Simulation summary

Calculations on an MFM capacitor at 0 V (ferroelectric: tetragonal P4mm PbTiO3 (001), both electrodes: Pt (001)) (17 cation planes thick, ending in TiO2, fcc Pt strained to fit the film, abrupt single-domain model, with Zr in place of all the outermost cations at its top interface, polarized away from the top interface, at the interface that the polarization points away from) with r²SCAN+rVV10 (remark: not checked against measurements) yield a 2D density of O(film)···Pt(electrode) close contacts of 13.3 per nm², a min. contact length (film O to electrode Pt) of 2.08 Å, an average O(film)–Pt(electrode) bond length of 2.08 Å, a 2D density of Zr(film)···Pt(electrode) close contacts of 26.6 per nm², a min. contact length (film Zr to electrode Pt) of 3.29 Å and an average Zr(film)–Pt(electrode) bond length of 3.29 Å. Calculations on an MFM capacitor at 0 V (ferroelectric: tetragonal P4mm PbZr0.5Ti0.5O3 (001), both electrodes: Pt (001)) (17 cation planes thick, ending in PbO, ordered alloy, fcc Pt strained to fit the film, abrupt single-domain model, at the interface that the polarization points away from) with r²SCAN+rVV10 (remark: not checked against measurements) yield a 2D density of O(film)···Pt(electrode) close contacts of 6.3 per nm², a min. contact length (film O to electrode Pt) of 1.94 Å, an average O(film)–Pt(electrode) bond length of 1.98 Å, a 2D density of Pb(film)···Pt(electrode) close contacts of 6.3 per nm², a min. contact length (film Pb to electrode Pt) of 2.74 Å and an average Pb(film)–Pt(electrode) bond length of 2.74 Å. With r²SCAN+rVV10, we obtain for a ferroelectric Pca2_1 ZrO2(001) film sandwiched between Pt(111) electrodes under short-circuit conditions (8 cation planes thick, fcc Pt strained to fit the film, abrupt single-domain model, polarization counted from cubic fluorite, at the interface that the polarization points away from) (remark: not checked against measurements; the electrode is strained by up to 5.3%; an electrode reconstructed) a 2D density of O(film)···Pt(electrode) close contacts of 7.5 per nm², a min. contact length (film O to electrode Pt) of 1.98 Å, an average O(film)–Pt(electrode) bond length of 1.98 Å, a 2D density of Zr(film)···Pt(electrode) close contacts of 22.5 per nm², a min. contact length (film Zr to electrode Pt) of 3.40 Å and an average Zr(film)–Pt(electrode) bond length of 3.54 Å. Calculations on an MFM capacitor at 0 V (ferroelectric: tetragonal P4mm BaTiO3 (001), both electrodes: Pt (001)) (17 cation planes thick, ending in TiO2, at -1% biaxial strain, fcc Pt strained to fit the film, abrupt single-domain model, at the interface that the polarization points toward) with r²SCAN+rVV10 (remark: not checked against measurements) yield a 2D density of O(film)···Pt(electrode) close contacts of 13.0 per nm², a min. contact length (film O to electrode Pt) of 2.17 Å, an average O(film)–Pt(electrode) bond length of 2.17 Å, a 2D density of Ti(film)···Pt(electrode) close contacts of 26.0 per nm², a min. contact length (film Ti to electrode Pt) of 2.81 Å and an average Ti(film)–Pt(electrode) bond length of 2.81 Å. Calculations on a short-circuited Pt(111)/wurtzite ZnO(0001)/Pt(111) capacitor (8 cation planes thick, fcc Pt strained to fit the film, abrupt single-domain model, at the interface that the polarization points away from) with r²SCAN+rVV10 (remark: not checked against measurements) yield a 2D density of O(film)···Pt(electrode) close contacts of 11.1 per nm², a min. contact length (film O to electrode Pt) of 2.17 Å, an average O(film)–Pt(electrode) bond length of 2.17 Å, a 2D density of Zn(film)···Pt(electrode) close contacts of 3.7 per nm², a min. contact length (film Zn to electrode Pt) of 2.65 Å and an average Zn(film)–Pt(electrode) bond length of 2.65 Å.